Calculated properties

polar orthorhombic HfO2 in Pca21
functional: DFT (r2SCAN)
mass per unit volume: 10.51 g/cm3
crystal binding energy relative to isolated atoms: 7.83 eV/atom
experiment: HfO2 (monoclinic, P21/c): cohesive energy 7.6959 eV per atom (0 K); HfO2 (phase not stated): density 10 g/cm³

scheelite-type EuMoO4
functional: DFT (PBE)
mass per unit volume: 6.04 g/cm3
energy relative to competing phases: -119 meV/atom
crystal binding energy relative to isolated atoms: 6.02 eV/atom
D(E_F): 0.24 per eV per atom

RbNiCl3 in Pm-3m
functional: r2SCAN+U
mass per unit volume: 3.60 g/cm3
energy relative to competing phases: 55 meV/atom

KBeSi in P-6m2
functional: DFT (r2SCAN)
mass per unit volume: 1.78 g/cm3
crystal binding energy relative to isolated atoms: 2.82 eV/atom
D(E_F): 0.53 per eV per atom

Mo3Re2C4 in R3m
functional: DFT (r2SCAN)
mass per unit volume: 12.14 g/cm3
crystal binding energy relative to isolated atoms: 7.01 eV/atom
D(E_F): 0.365 per eV per atom

MnCr2O4 in Fd-3m
functional: DFT (r2SCAN)
mass per unit volume: 4.97 g/cm3
energy relative to competing phases: -45 meV/atom
crystal binding energy relative to isolated atoms: 5.43 eV/atom
experiment: density 4.97 g/cm³ (cubic, 293 K)

ICl in P21/c
functional: r2SCAN+D4
mass per unit volume: 3.86 g/cm3
energy relative to competing phases: -5 meV/atom
experiment: density 3.86 g/cm³ (α, 273 K)

Nb6Zn7 in R-3m, spin-restricted
functional: DFT (r2SCAN)
mass per unit volume: 8.40 g/cm3
crystal binding energy relative to isolated atoms: 3.97 eV/atom
D(E_F): 0.35 per eV per atom

Sr2FeIrO6 in C2/m
functional: DFT (r2SCAN)
mass per unit volume: 6.89 g/cm3
energy relative to competing phases: 49 meV/atom
crystal binding energy relative to isolated atoms: 5.29 eV/atom
D(E_F): 0.21 per eV per atom

CaGeF6 in Pna21
functional: DFT (r2SCAN)
mass per unit volume: 3.35 g/cm3
energy relative to competing phases: 20 meV/atom

KLi2F3 in Immm
functional: DFT (r2SCAN)
mass per unit volume: 2.68 g/cm3
energy relative to competing phases: 10 meV/atom
crystal binding energy relative to isolated atoms: 4.19 eV/atom

NbIr in Pmma
functional: DFT (r2SCAN)
mass per unit volume: 14.93 g/cm3
energy relative to competing phases: 8 meV/atom
crystal binding energy relative to isolated atoms: 7.36 eV/atom
D(E_F): 0.76 per eV per atom
experiment: NbIr (L1_0, P4/mmm): density 15.2 g/cm³

CaPtGe in P213
functional: DFT (r2SCAN)
mass per unit volume: 7.60 g/cm3
energy relative to competing phases: 37 meV/atom
crystal binding energy relative to isolated atoms: 4.82 eV/atom
D(E_F): 0.19 per eV per atom

GeAs4Te7 in P3m1
functional: rev-vdW-DF2
mass per unit volume: 6.25 g/cm3
energy relative to competing phases: 2 meV/atom
D(E_F): 0.03 per eV per atom

PbOs2O6 in R-3m
functional: DFT (r2SCAN)
mass per unit volume: 10.06 g/cm3
energy relative to competing phases: -20 meV/atom
crystal binding energy relative to isolated atoms: 5.22 eV/atom

Zn3HfTaN5 in P21
functional: DFT (r2SCAN)
mass per unit volume: 8.07 g/cm3
energy relative to competing phases: 19 meV/atom
crystal binding energy relative to isolated atoms: 5.13 eV/atom

perovskite DyNiO3 in Pnma
functional: DFT (PBE)
mass per unit volume: 8.31 g/cm3
energy relative to competing phases: -20 meV/atom
D(E_F): 0.17 per eV per atom

Li2Pt(OH)6 in R3
functional: r2SCAN+rVV10
mass per unit volume: 4.67 g/cm3
crystal binding energy relative to isolated atoms: 3.95 eV/atom

Nd2TeS2 in P-3m1
functional: DFT (PBE)
mass per unit volume: 5.45 g/cm3
energy relative to competing phases: -15 meV/atom

LiBO2 in Pna21
functional: DFT (r2SCAN)
mass per unit volume: 2.88 g/cm3
energy relative to competing phases: -27 meV/atom
crystal binding energy relative to isolated atoms: 5.93 eV/atom
experiment: LiBO2 (phase not stated): density 2.18 g/cm³ (298 K, monoclinic)

Ca2FeTaO6 in P21/m
functional: r2SCAN+U
mass per unit volume: 5.84 g/cm3
energy relative to competing phases: 16 meV/atom

Gd2ZnSi2H in P4/mbm
functional: DFT (r2SCAN)
mass per unit volume: 7.03 g/cm3
crystal binding energy relative to isolated atoms: 4.13 eV/atom
D(E_F): 0.175 per eV per atom

tetragonal RbCrF3 perovskite
functional: r2SCAN+rVV10
mass per unit volume: 4.33 g/cm3
crystal binding energy relative to isolated atoms: 4.37 eV/atom

SbXeBr3 in I213
functional: r2SCAN+rVV10
mass per unit volume: 4.12 g/cm3
energy relative to competing phases: 8 meV/atom
crystal binding energy relative to isolated atoms: 2.00 eV/atom